[HSE06] GaSb, wavelength: 589: 589 nm refractive index calculated with the HSE06 hybrid functional = 4.48, HSE06 birefringence at 589 nm = 0.000
[HSE06] wurtzite-stannite Cu₂MgSiS₄, wavelength: 589: 589 nm refractive index calculated with the HSE06 hybrid functional = 2.42, HSE06 birefringence at 589 nm = 0.058
[HSE06] Zr(HPO₃)₂ (P3̄m1, No. 164), wavelength: 589: 589 nm refractive index calculated with the HSE06 hybrid functional = 1.68, HSE06 birefringence at 589 nm = 0.066